{"compound": "cubic HfO2", "space_group": "Fm-3m", "method": "r2SCAN meta-GGA", "remark": "doubtful: it includes the strain energy of another functional's geometry", "ΔE relative to P21/c [meV per atom]": 75.20}
{"compound": "Ag2Te", "space_group": "I4/mmm", "method": "DFT-LDA", "remark": "doubtful: it includes the strain energy of another functional's geometry", "ΔE relative to P21/c [meV per atom]": 99.83}
{"compound": "hexagonal WO3", "space_group": "P6/mmm", "method": "PET-OMAD-S (machine-learned potential)", "ΔE relative to P21/c [meV per atom]": 24.82}
{"compound": "fluorite TiO2", "method": "DFT (PBE)", "ΔE relative to P21/c [meV per atom]": 240.8}
{"compound": "monoclinic FeTaO4", "space_group": "P2/c", "method": "LDA+U", "remark": "doubtful: it includes the strain energy of another functional's geometry", "ΔE relative to P21/c [meV per atom]": -49.94}
{"compound": "cubic ZrO2", "method": "SevenNet-0 (machine-learned potential)", "ΔE relative to P21/c [meV per atom]": 66.21}
{"compound": "cubic HfSe2", "space_group": "Fm-3m", "method": "PET-MAD-S 1.6 (machine-learned potential)", "remark": "doubtful: it includes the strain energy of another functional's geometry", "ΔE relative to P21/c [meV per atom]": 269.8}
{"compound": "cubic NaSb", "space_group": "F-43m", "method": "PET-OMat-S (machine-learned potential)", "ΔE relative to P21/c [meV per atom]": 883.4}